Relaxed structures from a DFT study of interstitial H near the interface of Al2O3 on As-terminated GaAs(001)

They can include metastable forms and reference structures, such as a clean host or a free molecule. Learned potentials proposed many of the starting structures, and made any amorphous part.

A periodic cell (Al56As56Ga48H5O78, charge -1), relaxed in r2SCAN:
243
Lattice="11.3358 0 0 0 11.3358 0 -0.0883 -0.3394 31.3893" pbc="T T T"
As 9.642 3.45 0.029
As 3.589 3.553 0.274
As 1.118 6.55 0.27
As 7.549 7.228 0.307
As 0.781 0.367 0.466
H 0.06 5.473 0.469
As 10.239 10.007 0.566
As 4.894 9.997 0.84
As 6.516 0.528 0.966
Ga 8.538 5.215 1.369
Ga 11.133 2.498 1.643
Ga 5.325 2.64 1.739
Ga 2.695 5.285 1.707
Ga 11.327 8.032 1.827
Ga 5.962 8.073 1.917
Ga 2.747 10.928 1.927
Ga 8.532 10.922 2.116
As 7.043 3.915 3.012
As 9.799 6.63 3.134
As 4.233 6.71 3.093
As 1.301 3.837 3.165
As 4.096 1.124 3.294
As 9.909 1.139 3.329
As 1.393 9.432 3.292
As 7.15 9.484 3.502
Ga 5.634 5.276 4.515
Ga 8.379 2.54 4.601
Ga 11.249 5.268 4.571
Ga 2.85 8.033 4.647
Ga 2.688 2.515 4.688
Ga 11.311 10.946 4.66
Ga 5.589 10.996 4.674
Ga 8.554 8.002 4.758
As 4.211 3.907 6.022
As 1.376 6.645 6.031
As 1.357 1.03 6.101
As 7.03 1.08 6.054
As 9.833 3.897 6.051
As 7.013 6.642 6.07
As 4.193 9.534 6.063
As 9.931 9.515 6.097
Ga 5.607 2.489 7.455
Ga 11.25 2.455 7.465
Ga 2.798 5.282 7.476
Ga 8.441 5.276 7.502
Ga 0.016 8.097 7.471
Ga 5.631 8.124 7.46
Ga 2.793 10.954 7.499
Ga 8.464 10.961 7.451
As 9.862 1.036 8.901
As 4.222 1.059 8.886
As 1.363 3.858 8.881
As 7.025 3.866 8.911
As 4.207 6.724 8.891
As 9.887 6.713 8.876
As 1.39 9.517 8.908
As 7.051 9.544 8.878
Ga 2.794 2.46 10.307
Ga 8.447 2.456 10.318
Ga 5.634 5.322 10.304
Ga 11.284 5.285 10.292
Ga 2.805 8.126 10.334
Ga 8.477 8.127 10.296
Ga 11.285 10.926 10.297
Ga 5.657 10.992 10.296
As 1.379 1.007 11.686
As 4.217 3.917 11.708
As 9.829 3.918 11.72
As 1.373 6.679 11.723
As 7.074 6.713 11.736
As 9.858 9.534 11.743
As 4.234 9.582 11.701
As 7.075 1.041 11.762
Ga 11.245 2.427 13.018
Ga 5.68 2.547 13.108
Ga 11.256 8.062 13.12
Ga 5.681 8.196 13.086
Ga 2.828 10.983 13.145
Ga 2.794 5.291 13.17
Ga 8.442 5.309 13.246
Ga 8.485 10.958 13.221
As 1.349 3.75 14.441
As 9.947 1.073 14.549
As 4.253 1.171 14.486
As 4.286 6.794 14.505
As 1.378 9.472 14.466
As 7.032 9.522 14.625
As 7.029 3.872 14.689
As 9.899 6.708 14.673
Ga 11.225 5.021 15.915
Ga 2.83 8.163 15.928
Ga 0.112 10.959 15.907
Ga 5.657 11.119 15.908
Ga 2.794 2.48 15.99
Ga 5.485 5.297 16.032
Ga 8.532 2.419 16.087
Ga 8.537 8.21 16.131
As 1.915 6.054 17.017
As 9.585 10.128 17.152
As 3.705 10.187 17.165
As 1.854 0.601 17.397
As 3.695 4.33 17.441
As 7.04 1.012 17.541
As 10.118 3.582 17.512
As 7.05 6.682 17.509
H 5.945 2.101 17.712
H 1.438 6.295 18.432
Al 8.712 5.222 18.602
Al 10.069 9.851 19.422
Al 4.266 10.279 19.513
O 9.766 6.124 19.689
Al 6.421 7.409 19.729
O 10.94 8.339 19.959
O 5.095 8.751 20.027
O 5.324 0.315 20.09
O 8.44 10.164 20.117
O 8.192 4.372 20.163
O 2.263 7.51 20.233
O 2.603 10.331 20.185
Al 7.287 0.15 20.288
O 2.741 2.016 20.253
Al 1.502 0.594 20.425
O 5.489 3.272 20.415
Al 1.225 9.09 20.404
O 0.097 10.667 20.407
O 8.265 1.633 20.547
O 5.154 6.278 20.459
Al 4.454 1.819 20.576
O 0.28 1.988 20.617
O 0.382 4.661 20.642
Al 3.964 7.571 20.715
Al 7.254 3.095 20.817
O 2.867 4.714 20.811
Al 1.572 5.942 20.821
O 7.788 7.768 20.768
Al 9.91 4.779 20.936
Al 9.63 7.433 20.922
Al 1.559 3.296 20.952
Al 4.614 4.72 21.143
Al 9.996 1.688 21.28
Al 7.913 9.266 21.844
O 9.702 3.291 22.061
O 9.645 8.922 22.131
O 7.215 10.94 22.101
O 9.774 6.074 22.18
O 1.101 9.077 22.18
O 1.811 0.644 22.283
O 4.401 1.733 22.343
O 3.791 7.746 22.45
Al 10.966 10.145 22.387
O 10.147 0.413 22.464
O 1.366 6.413 22.538
O 7.013 2.936 22.587
O 1.54 3.482 22.895
O 4.869 4.56 22.856
O 4.207 10.269 22.925
Al 3.44 0.403 23.041
Al 2.109 7.962 23.069
O 6.73 8.532 23.122
Al 5 8.831 23.231
Al 5.457 2.629 23.448
Al 8.573 3.09 23.417
Al 1.396 1.831 23.573
Al 7.501 0.23 23.75
Al 1.359 5.096 23.733
Al 9.578 5.942 23.918
O 8.622 1.56 24.193
O 11.233 10.376 24.171
O 5.977 0.922 24.335
O 8.525 4.527 24.372
O 8.773 7.414 24.411
Al 10.052 0.444 24.481
O 2.764 1.131 24.511
O -0.036 1.852 24.53
O 8.674 10.424 24.509
Al 4.664 5.092 24.6
O 2.815 5.68 24.596
O 11.145 5.394 24.66
O 2.135 8.628 24.709
Al 6.831 7.666 24.782
O 5.014 8.253 24.903
O 4.99 3.346 24.952
O 6.344 5.949 25.001
Al 9.149 8.907 25.305
Al 0.797 9.631 25.443
Al 3.622 8.938 25.782
Al 7.558 4.931 25.876
Al 5.556 0.361 25.973
O 4.157 10.591 25.993
O 7.607 8.555 26.223
O 10.749 8.75 26.221
Al 2.795 0.608 26.253
Al -0.015 2.047 26.308
O 10.252 0.61 26.397
Al 2.797 6.047 26.407
O 4.228 5.085 26.475
Al 10.843 5.151 26.523
O 1.666 10.601 26.531
O 9.04 5.676 26.582
O 1.712 2.056 26.72
Al 4.792 3.418 26.739
O 4.469 1.535 26.817
O 6.97 0.105 26.86
O 10.583 3.483 26.924
O 1.202 5.608 26.942
O 6.61 3.858 26.964
O 3.218 7.715 26.983
Al 7.771 8.311 27.952
Al 10.984 8.511 28.049
Al 10.195 0.437 28.143
O 3.851 3.214 28.39
Al 8.927 5.944 28.39
O 7.22 6.696 28.36
O 9.427 7.758 28.391
Al 1.677 2.377 28.489
Al 6.986 0.23 28.579
O 11.226 1.768 28.641
O 10.647 5.46 28.585
O 1.062 7.655 28.646
Al 4.509 1.448 28.718
Al 6.88 3.664 28.749
O 10.549 10.111 28.687
Al 2.951 7.787 28.784
O 2.714 0.971 28.878
O 8.527 4.233 28.897
Al 1.101 5.737 28.87
O 5.238 -0.246 29.006
O 6.267 1.998 28.96
Al 10.516 3.6 29.009
O 8.718 0.451 29.127
O 1.102 3.896 29.146
O 2.945 5.944 29.069
O 7.518 9.63 29.073
O 4.856 7.865 29.322
O 5.665 4.864 29.448
O 2.955 9.495 29.458
Al 3.918 4.503 29.631
Al 6.083 6.583 29.718
Al 4.737 9.592 29.824
Al 9.087 10.121 29.806
Al 2.384 -0.272 30.113
H 6.817 0.284 30.902
H 3.578 0.233 31.048

A periodic cell (Al56As56Ga48H5O78, charge -1), relaxed in r2SCAN:
243
Lattice="11.3358 0 0 0 11.3358 0 -0.0883 -0.3394 31.3893" pbc="T T T"
As 0.773 0.222 0.279
As 9.514 3.519 0.264
As 3.715 3.626 0.327
As 1.197 6.57 0.319
As 7.512 7.363 0.342
H 0.15 5.49 0.544
As 10.271 9.866 0.525
As 4.864 10.203 0.7
H 1.265 2.603 0.77
As 6.604 0.62 0.901
Ga 8.514 5.377 1.492
Ga 0.012 2.877 1.673
Ga 5.427 2.708 1.779
Ga 2.772 5.349 1.771
Ga 2.693 11.025 1.793
Ga 0.026 8.047 1.862
Ga 5.907 8.282 1.905
Ga 8.664 11.007 2.05
As 7.076 4.013 3.078
As 4.281 6.831 3.107
As 4.068 1.205 3.241
As 10.069 1.27 3.209
As 9.819 6.73 3.209
As 1.434 9.519 3.264
As 1.359 4.099 3.352
As 7.173 9.66 3.455
Ga 5.664 5.388 4.548
Ga 8.5 2.599 4.553
Ga 2.878 8.151 4.647
Ga 0.012 11.046 4.618
Ga 5.59 11.133 4.647
Ga 2.728 2.617 4.701
Ga 11.277 5.455 4.711
Ga 8.538 8.149 4.746
As 7.076 1.193 6.017
As 4.241 4.008 6.039
As 1.387 1.116 6.094
As 9.87 3.977 6.073
As 1.416 6.82 6.104
As 7.043 6.757 6.081
As 4.234 9.642 6.057
As 9.952 9.635 6.079
Ga 5.657 2.591 7.443
Ga 8.478 11.061 7.432
Ga 11.285 2.534 7.471
Ga 2.819 5.379 7.489
Ga 8.464 5.364 7.499
Ga 0.023 8.24 7.502
Ga 5.65 8.223 7.465
Ga 2.821 11.048 7.492
As 9.879 1.119 8.899
As 4.26 1.151 8.871
As 1.388 3.941 8.886
As 7.051 3.96 8.918
As 4.231 6.816 8.899
As 9.908 6.803 8.875
As 1.414 9.632 8.927
As 7.078 9.636 8.875
Ga 2.822 2.536 10.297
Ga 8.465 2.535 10.316
Ga 5.65 5.404 10.306
Ga 11.298 5.363 10.286
Ga 2.815 8.207 10.333
Ga 8.488 8.202 10.29
Ga 11.296 11.017 10.306
Ga 5.674 11.072 10.287
As 1.399 1.087 11.685
As 4.236 3.987 11.707
As 9.847 3.99 11.719
As 1.388 6.749 11.72
As 7.089 6.787 11.739
As 9.873 9.6 11.738
As 4.249 9.658 11.697
As 7.091 1.11 11.758
Ga 11.255 2.491 13.013
Ga 5.689 2.605 13.101
Ga 11.262 8.121 13.112
Ga 5.683 8.259 13.081
Ga 2.835 11.047 13.139
Ga 2.802 5.349 13.161
Ga 8.449 5.369 13.24
Ga 8.492 11.01 13.209
As 1.362 3.802 14.436
As 9.955 1.12 14.534
As 4.262 1.227 14.484
As 4.29 6.846 14.5
As 1.385 9.527 14.456
As 7.038 9.574 14.619
As 7.038 3.921 14.681
As 9.91 6.759 14.669
Ga 5.664 -0.166 15.899
Ga 11.227 5.06 15.902
Ga 2.83 8.21 15.916
Ga 0.114 11.006 15.897
Ga 2.797 2.524 15.99
Ga 5.485 5.335 16.014
Ga 8.532 2.45 16.069
Ga 8.539 8.252 16.117
As 1.914 6.09 17.007
As 3.71 10.227 17.145
As 9.581 10.174 17.138
As 1.855 0.633 17.395
As 3.698 4.374 17.436
As 7.042 1.048 17.543
As 10.139 3.588 17.486
As 7.061 6.689 17.489
H 5.944 2.134 17.72
H 1.413 6.303 18.422
Al 8.701 5.192 18.567
Al 10.044 9.834 19.396
Al 4.255 10.249 19.49
O 9.752 6.09 19.657
Al 6.4 7.374 19.704
O 10.905 8.312 19.922
O 5.076 8.713 19.993
O 5.321 0.274 20.091
O 8.195 4.317 20.134
O 8.413 10.115 20.106
O 2.251 7.473 20.202
O 2.586 10.283 20.154
Al 7.276 0.107 20.293
O 2.741 1.967 20.253
Al 1.496 0.542 20.399
O 5.49 3.235 20.424
O 5.138 6.239 20.444
Al 1.2 9.05 20.362
O 0.079 10.629 20.388
O 8.26 1.583 20.568
Al 4.455 1.78 20.575
O 0.272 1.932 20.613
O 0.369 4.603 20.593
Al 1.565 5.885 20.74
Al 3.952 7.537 20.688
Al 7.257 3.055 20.818
O 2.858 4.656 20.788
O 7.751 7.721 20.768
Al 1.547 3.242 20.924
Al 9.9 4.732 20.893
Al 9.599 7.399 20.878
Al 4.604 4.683 21.14
Al 9.993 1.631 21.288
Al 7.875 9.204 21.853
O 9.705 3.248 22.058
O 9.739 6.037 22.128
O 9.611 8.862 22.118
O 1.072 9.02 22.137
O 7.207 10.887 22.11
O 1.816 0.577 22.264
O 4.414 1.69 22.345
O 3.772 7.696 22.421
Al 10.937 10.074 22.364
O 10.138 0.344 22.466
O 1.357 6.337 22.461
O 7.023 2.908 22.597
O 1.499 3.411 22.863
O 4.849 4.52 22.86
O 4.185 10.221 22.91
Al 3.443 0.365 23.027
Al 2.077 7.882 22.993
O 6.686 8.483 23.15
Al 4.946 8.775 23.259
Al 8.588 3.044 23.424
Al 1.379 1.759 23.534
Al 5.464 2.594 23.452
Al 7.505 0.192 23.746
Al 1.337 5.036 23.659
Al 9.542 5.932 23.848
O 8.646 1.509 24.201
O 11.186 10.25 24.166
O 6.008 0.913 24.353
O 8.524 4.504 24.364
O 8.753 7.368 24.436
Al 10.043 0.343 24.501
O 2.76 1.11 24.495
O -0.012 1.682 24.53
O 8.642 10.37 24.543
Al 4.614 5.033 24.609
O 11.125 5.403 24.559
O 2.754 5.561 24.594
O 2.058 8.44 24.646
Al 6.741 7.631 24.811
O 4.924 8.197 24.924
O 4.983 3.298 24.959
O 6.312 5.901 25.032
Al 9.118 8.852 25.34
Al 0.772 9.463 25.386
Al 3.472 8.964 25.801
Al 7.549 4.879 25.855
O 4.253 10.554 25.922
Al 5.599 0.338 25.991
Al 2.848 0.509 26.189
Al -0.035 1.932 26.293
Al 10.841 5.054 26.344
O 7.567 8.472 26.255
O 10.724 8.702 26.279
Al 2.713 5.971 26.399
O 1.924 10.292 26.359
O 10.291 0.47 26.478
O 4.158 5.01 26.48
O 9.057 5.614 26.632
Al 4.763 3.363 26.748
O 10.599 3.419 26.654
O 4.436 1.479 26.822
O 6.99 0.03 26.902
O 1.649 1.782 26.854
O 3.152 7.63 26.944
O 6.599 3.816 26.963
O 1.094 5.563 26.968
Al 7.706 8.328 27.981
Al 11.107 8.661 28.106
Al 10.291 0.298 28.265
O 3.879 3.144 28.427
Al 8.882 5.587 28.413
O 7.456 6.666 28.508
Al 6.931 0.115 28.622
Al 1.542 2.251 28.612
O 9.391 8.568 28.598
O 0.191 10.332 28.597
Al 4.422 1.381 28.744
Al 6.84 3.53 28.743
O 1.027 7.579 28.672
Al 2.969 7.657 28.744
O 11.056 1.811 28.77
O 8.521 3.944 28.896
O 10.545 5.431 28.877
Al 1.029 5.682 28.911
O 5.133 -0.258 28.964
O 6.258 1.887 28.966
O 2.9 5.84 29.02
O 8.77 -0.056 29.108
O 2.623 0.872 29.092
O 1.047 3.832 29.223
O 7.057 9.465 29.195
O 4.855 7.721 29.282
O 2.995 9.383 29.286
Al 10.488 3.552 29.436
O 5.712 4.829 29.401
Al 3.944 4.473 29.632
Al 1.761 10.646 29.565
Al 4.81 9.498 29.695
Al 6.133 6.529 29.768
Al 8.75 9.652 29.962
H 6.842 0.499 30.828

A periodic cell (Al56As56Ga48H5O78, net moment 1 μB), relaxed in r2SCAN:
243
Lattice="11.3358 0 0 0 11.3358 0 -0.0883 -0.3394 31.3893" pbc="T T T"
As 9.584 3.422 0.21
H 2.821 2.814 0.274
As 1.14 6.588 0.314
As 1.101 0.561 0.427
As 3.931 3.852 0.41
As 7.47 7.225 0.355
H 0.09 5.514 0.54
As 10.237 10.049 0.511
As 4.881 10.154 0.725
As 6.59 0.574 0.926
Ga 8.548 5.282 1.483
Ga 11.224 2.468 1.675
Ga 11.285 8.152 1.775
Ga 5.486 2.576 1.931
Ga 2.663 5.425 1.854
Ga 5.891 8.192 1.901
Ga 2.825 11.058 1.899
Ga 8.593 10.905 2.072
As 7.09 3.982 3.107
As 9.844 6.701 3.149
As 1.333 3.857 3.195
As 4.248 6.803 3.152
As 1.439 9.514 3.228
As 9.938 1.139 3.322
As 4.139 1.148 3.381
As 7.139 9.548 3.475
Ga 8.447 2.554 4.636
Ga 5.643 5.344 4.573
Ga 11.272 5.317 4.588
Ga 0.017 10.97 4.648
Ga 2.719 2.559 4.744
Ga 2.83 8.13 4.663
Ga 8.549 8.059 4.743
Ga 5.637 11.028 4.733
As 1.392 6.698 6.036
As 1.369 1.06 6.113
As 7.072 1.12 6.084
As 9.871 3.937 6.067
As 4.228 3.959 6.056
As 7.036 6.702 6.089
As 4.207 9.579 6.088
As 9.946 9.554 6.083
Ga 5.631 2.526 7.477
Ga 11.272 2.487 7.487
Ga 2.805 5.334 7.498
Ga 8.46 5.313 7.51
Ga 0.011 8.131 7.476
Ga 5.639 8.164 7.485
Ga 2.804 10.993 7.521
Ga 8.496 10.989 7.47
As 4.236 1.095 8.896
As 9.882 1.067 8.915
As 1.378 3.894 8.893
As 7.044 3.905 8.919
As 9.896 6.745 8.886
As 4.219 6.76 8.907
As 1.393 9.547 8.908
As 7.068 9.578 8.888
Ga 2.805 2.491 10.318
Ga 8.457 2.483 10.327
Ga 11.289 5.312 10.301
Ga 5.643 5.351 10.314
Ga 2.804 8.157 10.342
Ga 8.48 8.15 10.307
Ga 11.296 10.95 10.309
Ga 5.666 11.02 10.304
As 1.389 1.03 11.69
As 4.226 3.943 11.713
As 9.836 3.943 11.725
As 1.377 6.704 11.725
As 7.078 6.737 11.745
As 4.236 9.609 11.702
As 9.864 9.555 11.746
As 7.081 1.065 11.764
Ga 11.247 2.445 13.016
Ga 5.682 2.564 13.109
Ga 11.255 8.078 13.121
Ga 5.673 8.215 13.087
Ga 2.794 5.309 13.169
Ga 2.83 11.002 13.15
Ga 8.485 10.972 13.218
Ga 8.442 5.325 13.251
As 1.353 3.763 14.436
As 9.945 1.086 14.54
As 4.255 1.188 14.487
As 4.277 6.808 14.506
As 1.375 9.486 14.464
As 7.028 9.537 14.618
As 7.028 3.884 14.688
As 9.902 6.72 14.674
Ga 11.222 5.024 15.907
Ga 2.82 8.173 15.929
Ga 0.104 10.971 15.898
Ga 5.656 11.131 15.903
Ga 2.791 2.49 15.989
Ga 5.477 5.303 16.02
Ga 8.528 2.421 16.078
Ga 8.53 8.218 16.117
As 1.911 6.05 17.018
As 9.562 10.149 17.129
As 3.696 10.198 17.146
As 1.842 0.607 17.391
As 3.696 4.333 17.438
As 7.034 1.018 17.544
As 10.122 3.572 17.498
As 7.042 6.68 17.485
H 5.937 2.104 17.721
H 1.408 6.254 18.437
Al 8.693 5.201 18.561
Al 10.04 9.845 19.39
Al 4.248 10.265 19.487
O 9.742 6.109 19.646
Al 6.394 7.393 19.697
O 10.905 8.328 19.924
O 5.078 8.737 19.998
O 5.307 0.295 20.081
O 8.187 4.34 20.132
O 8.414 10.137 20.105
O 2.728 1.99 20.237
O 2.248 7.501 20.195
O 2.582 10.307 20.156
Al 7.268 0.129 20.267
Al 1.486 0.564 20.382
O 5.481 3.257 20.412
O 5.129 6.261 20.433
Al 1.198 9.072 20.359
O 0.069 10.649 20.382
O 8.248 1.606 20.561
Al 4.443 1.804 20.554
O 0.261 1.955 20.604
O 0.359 4.628 20.588
Al 1.555 5.913 20.724
Al 3.948 7.561 20.684
Al 7.246 3.078 20.808
O 2.847 4.681 20.774
O 7.745 7.744 20.761
Al 1.537 3.267 20.906
Al 9.892 4.753 20.885
Al 9.592 7.419 20.869
Al 4.593 4.707 21.12
Al 9.981 1.656 21.277
Al 7.872 9.231 21.838
O 9.699 3.272 22.052
O 9.733 6.06 22.121
O 9.605 8.883 22.116
O 1.069 9.048 22.136
O 7.195 10.911 22.096
O 1.802 0.601 22.251
O 4.402 1.719 22.328
O 3.77 7.721 22.42
Al 10.931 10.096 22.353
O 10.13 0.37 22.462
O 1.352 6.366 22.451
O 7.013 2.945 22.588
O 4.838 4.554 22.844
O 1.495 3.439 22.853
O 4.174 10.246 22.932
Al 3.431 0.391 23.003
Al 2.074 7.91 22.988
O 6.687 8.509 23.151
Al 4.947 8.8 23.252
Al 5.448 2.632 23.428
Al 8.578 3.078 23.413
Al 1.368 1.787 23.516
Al 1.335 5.063 23.641
Al 7.497 0.225 23.724
Al 9.543 5.963 23.839
O 8.636 1.543 24.193
O 11.172 10.274 24.163
O 6.001 0.952 24.334
O 8.527 4.534 24.366
O 8.765 7.397 24.449
Al 10.033 0.374 24.474
O 2.751 1.136 24.475
O -0.026 1.719 24.517
O 8.633 10.408 24.539
Al 4.607 5.078 24.586
O 11.124 5.422 24.556
O 2.748 5.603 24.585
O 2.053 8.471 24.647
Al 6.744 7.668 24.811
O 4.968 3.343 24.938
O 4.921 8.228 24.924
O 6.307 5.936 25.029
Al 9.121 8.895 25.339
Al 0.767 9.499 25.384
Al 7.547 4.916 25.847
Al 3.473 8.997 25.788
O 4.24 10.592 25.925
Al 5.595 0.37 25.961
Al 2.838 0.539 26.162
Al -0.037 1.966 26.273
Al 10.838 5.086 26.334
O 7.572 8.508 26.258
O 10.723 8.762 26.303
Al 2.7 6.028 26.38
O 1.904 10.335 26.366
O 10.299 0.507 26.491
O 4.137 5.049 26.484
O 9.056 5.633 26.646
Al 4.753 3.4 26.711
O 10.626 3.455 26.706
O 4.444 1.524 26.796
O 1.657 1.833 26.809
O 6.973 0.065 26.889
O 6.585 3.85 26.951
O 1.082 5.622 26.973
O 3.137 7.685 26.956
Al 7.715 8.373 27.984
Al 11.107 8.736 28.129
Al 10.293 0.355 28.276
O 3.818 3.163 28.405
Al 8.876 5.617 28.428
Al 1.588 2.321 28.546
O 7.452 6.709 28.513
Al 6.927 0.139 28.604
O 9.391 8.63 28.614
Al 4.434 1.403 28.686
Al 6.824 3.565 28.724
O 1.013 7.632 28.692
O 0.198 10.399 28.688
O 11.104 1.845 28.777
Al 2.936 7.731 28.753
O 8.492 3.987 28.926
O 10.541 5.444 28.905
Al 1.015 5.737 28.908
O 5.126 -0.229 28.967
O 2.653 0.935 29.041
O 6.233 1.926 28.96
O 2.883 5.908 29.036
O 8.755 0.009 29.094
O 1.095 3.878 29.221
O 7.049 9.51 29.191
O 4.83 7.775 29.28
Al 10.532 3.569 29.402
O 5.66 4.861 29.368
O 2.949 9.449 29.372
Al 3.902 4.525 29.531
Al 1.77 10.782 29.596
Al 6.106 6.562 29.745
Al 4.792 9.541 29.71
Al 8.734 9.723 29.972
H 6.812 0.535 30.867

A periodic cell (Al56As56Ga48H5O78, charge +1), relaxed in r2SCAN:
243
Lattice="11.3358 0 0 0 11.3358 0 -0.0883 -0.3394 31.3893" pbc="T T T"
As 9.615 3.47 0.079
H 2.799 2.857 0.258
As 1.15 6.574 0.304
As 7.513 7.296 0.326
As 0.855 0.384 0.391
As 3.934 3.846 0.405
H 0.095 5.499 0.515
As 10.312 10.01 0.559
As 4.837 10.153 0.732
As 6.57 0.557 0.923
Ga 8.577 5.29 1.418
Ga 11.134 2.516 1.66
Ga 5.47 2.561 1.941
Ga 2.661 5.415 1.854
Ga 0.022 8.072 1.852
Ga 5.892 8.196 1.891
Ga 2.73 10.989 1.9
Ga 8.591 10.931 2.099
As 7.088 3.997 3.063
As 9.823 6.682 3.148
As 4.254 6.797 3.136
As 1.314 3.846 3.176
As 4.069 1.132 3.339
As 9.927 1.163 3.328
As 1.422 9.485 3.291
As 7.138 9.549 3.467
Ga 8.414 2.576 4.633
Ga 5.644 5.338 4.563
Ga 11.262 5.304 4.59
Ga 2.695 2.557 4.739
Ga 2.853 8.104 4.69
Ga 8.537 8.053 4.749
Ga -0.007 10.979 4.677
Ga 5.605 11.031 4.708
As 4.218 3.955 6.037
As 1.384 6.685 6.034
As 1.359 1.062 6.119
As 7.042 1.124 6.059
As 9.858 3.934 6.064
As 7.026 6.696 6.084
As 4.209 9.578 6.089
As 9.927 9.552 6.085
Ga 5.615 2.527 7.473
Ga 11.258 2.487 7.495
Ga 2.798 5.324 7.498
Ga 8.451 5.313 7.515
Ga 0.005 8.129 7.477
Ga 5.636 8.16 7.493
Ga 2.797 10.991 7.526
Ga 8.47 10.994 7.465
As 4.228 1.096 8.892
As 9.863 1.065 8.908
As 1.37 3.892 8.891
As 7.032 3.902 8.912
As 9.89 6.745 8.882
As 4.209 6.756 8.901
As 1.386 9.544 8.904
As 7.058 9.58 8.887
Ga 2.797 2.489 10.321
Ga 8.445 2.484 10.329
Ga 5.635 5.349 10.315
Ga 11.282 5.313 10.304
Ga 2.797 8.154 10.344
Ga 8.475 8.152 10.309
Ga 11.284 10.949 10.306
Ga 5.657 11.021 10.308
As 1.378 1.03 11.685
As 4.218 3.942 11.711
As 9.827 3.943 11.721
As 1.371 6.703 11.725
As 7.071 6.737 11.739
As 4.227 9.608 11.699
As 9.857 9.556 11.744
As 7.072 1.066 11.764
Ga 11.239 2.446 13.017
Ga 5.674 2.566 13.113
Ga 11.249 8.08 13.122
Ga 5.668 8.215 13.087
Ga 2.789 5.31 13.172
Ga 2.821 11.003 13.15
Ga 8.479 10.975 13.221
Ga 8.435 5.327 13.251
As 1.347 3.763 14.436
As 9.94 1.089 14.541
As 4.247 1.188 14.487
As 4.274 6.809 14.504
As 1.369 9.488 14.463
As 7.023 9.537 14.617
As 7.023 3.886 14.688
As 9.896 6.722 14.67
Ga 11.217 5.028 15.907
Ga 2.815 8.173 15.925
Ga 0.099 10.972 15.9
Ga 5.649 11.13 15.903
Ga 2.786 2.492 15.993
Ga 5.474 5.307 16.024
Ga 8.525 2.426 16.082
Ga 8.526 8.22 16.119
As 1.905 6.056 17.014
As 9.56 10.148 17.132
As 3.691 10.195 17.146
As 1.838 0.607 17.393
As 3.69 4.338 17.439
As 7.031 1.018 17.541
As 10.12 3.578 17.5
As 7.041 6.686 17.489
H 5.933 2.103 17.72
H 1.407 6.275 18.432
Al 8.696 5.211 18.567
Al 10.043 9.845 19.393
Al 4.249 10.261 19.486
O 9.742 6.117 19.659
Al 6.405 7.396 19.706
O 10.911 8.333 19.938
O 5.081 8.737 20.007
O 5.311 0.289 20.08
O 8.187 4.347 20.137
O 8.417 10.137 20.11
O 2.732 1.993 20.24
O 2.249 7.504 20.211
O 2.583 10.315 20.163
Al 7.272 0.131 20.258
Al 1.483 0.574 20.372
O 5.482 3.25 20.405
O 5.139 6.259 20.435
Al 1.201 9.079 20.371
O 0.065 10.657 20.395
O 8.258 1.607 20.548
Al 4.446 1.797 20.551
O 0.263 1.965 20.585
O 0.361 4.635 20.594
Al 1.554 5.919 20.739
Al 3.954 7.554 20.686
Al 7.248 3.074 20.794
O 2.849 4.689 20.781
O 7.755 7.748 20.774
Al 1.54 3.272 20.902
Al 9.894 4.76 20.89
Al 9.602 7.425 20.887
Al 4.597 4.701 21.11
Al 9.988 1.666 21.262
Al 7.883 9.244 21.837
O 9.703 3.276 22.049
O 9.747 6.061 22.139
O 9.616 8.904 22.134
O 1.075 9.06 22.149
O 7.204 10.922 22.098
O 1.779 0.613 22.253
O 4.402 1.699 22.325
O 3.779 7.716 22.423
Al 10.944 10.128 22.356
O 10.148 0.409 22.48
O 1.342 6.372 22.47
O 7.014 2.921 22.577
O 4.849 4.535 22.833
O 1.495 3.44 22.852
Al 3.408 0.388 22.993
Al 2.083 7.916 22.987
O 4.145 10.238 22.969
O 6.697 8.523 23.155
Al 4.954 8.803 23.248
Al 5.45 2.615 23.418
Al 8.575 3.069 23.397
Al 1.349 1.797 23.527
Al 1.33 5.056 23.647
Al 7.514 0.231 23.725
Al 9.545 5.942 23.855
O 8.64 1.555 24.213
O 11.211 10.334 24.168
O 6.016 0.944 24.348
O 8.514 4.516 24.361
Al 10.049 0.411 24.492
O 2.741 1.134 24.473
O 8.762 7.384 24.45
O 8.659 10.421 24.544
O -0.027 1.802 24.574
Al 4.609 5.062 24.565
O 11.115 5.363 24.593
O 2.763 5.596 24.57
O 2.064 8.469 24.652
Al 6.749 7.663 24.804
O 4.96 3.327 24.929
O 4.935 8.227 24.922
O 6.295 5.93 25.022
Al 9.124 8.893 25.316
Al 0.785 9.512 25.37
Al 7.524 4.898 25.829
Al 3.494 8.993 25.778
O 4.254 10.589 25.942
Al 5.617 0.36 25.972
Al 2.854 0.53 26.147
Al -0.009 1.987 26.34
O 7.582 8.518 26.253
O 10.734 8.755 26.273
Al 10.835 5.093 26.391
Al 2.719 6.03 26.351
O 1.912 10.338 26.377
O 10.31 0.532 26.497
O 4.131 5.025 26.492
O 9.034 5.612 26.619
Al 4.745 3.38 26.695
O 4.46 1.515 26.817
O 1.703 1.836 26.823
O 6.99 0.06 26.914
O 10.659 3.467 26.941
O 6.567 3.836 26.948
O 3.162 7.678 26.947
O 1.112 5.624 26.951
Al 7.729 8.399 27.977
Al 11.125 8.705 28.084
Al 10.332 0.341 28.265
O 3.771 3.137 28.43
Al 8.865 5.643 28.398
O 7.449 6.732 28.493
Al 6.95 0.129 28.627
Al 1.691 2.342 28.555
O 9.42 8.614 28.61
Al 4.451 1.384 28.707
Al 6.824 3.566 28.716
O 1.035 7.627 28.673
Al 2.95 7.725 28.735
O 0.198 10.361 28.658
O 11.198 1.789 28.771
O 10.554 5.488 28.79
O 8.491 4.007 28.879
Al 1.035 5.743 28.876
O 5.145 -0.244 28.981
O 6.235 1.928 28.981
O 8.804 0.027 29.108
O 2.667 0.92 29.128
Al 10.558 3.552 29.136
O 2.899 5.915 29.052
O 1.106 3.895 29.17
O 7.119 9.534 29.216
O 4.844 7.792 29.275
O 5.664 4.869 29.377
O 2.942 9.44 29.362
Al 3.906 4.527 29.525
Al 1.747 10.752 29.565
Al 6.119 6.582 29.726
Al 4.757 9.545 29.726
Al 8.813 9.739 29.941
H 6.77 0.531 30.864
